Calculated properties

sodium manganese oxide (NaMn$_{3}$O$_{6}$) (C2/m), (010)-oriented surface, 16.9-Å-thick slab; MACE-MPA-0 (machine-learned potential); surface energy: 1.10 J m-2
FeCo2Pt (I-4m2), (100) surface, 3.6 Å film; HISS (remark: doubtful: it includes the strain energy of another functional's geometry); surface energy: 1.57 J m-2
Sc-Cu-In compound Sc$_{2}$Cu$_{2}$In (P4/mbm), (100)-oriented surface, 10.7-Å-thick slab; DFT-LDA (remark: doubtful: it includes the strain energy of another functional's geometry); surface energy: 1.73 J m-2
Mn-Fe compound Mn$_{2}$Fe$_{5}$ (P$\bar{1}$), (001)-oriented surface, 12.3-Å-thick slab; hybrid DFT (HSE06) (remark: doubtful: it includes the strain energy of another functional's geometry); surface energy: 1.63 J m-2
Sc-Pt-Ag-Zn compound Sc$_{4}$Pt$_{2}$AgZn (R$\bar{3}$m), (11$\bar{2}$0)-oriented surface, 4.7-Å-thick slab; DFT (PBEsol); surface energy: 1.26 J m-2
copper germanide (Cu$_{2}$Ge) (P4/nmm), (001)-oriented surface, 11.9-Å-thick slab; hybrid DFT (HSE06) (remark: doubtful: it includes the strain energy of another functional's geometry); surface energy: 0.83 J m-2
Mn-Rh-Al compound MnRh$_{2}$Al (Fm$\bar{3}$m), (110)-oriented surface, 4.2-Å-thick slab; DFT (PBEsol); surface energy: 2.30 J m-2
Rh-Bi compound RhBi$_{4}$ (P4/nbm), (110)-oriented surface, 6.6-Å-thick slab; hybrid DFT (HSE06) (remark: doubtful: it includes the strain energy of another functional's geometry); surface energy: 0.44 J m-2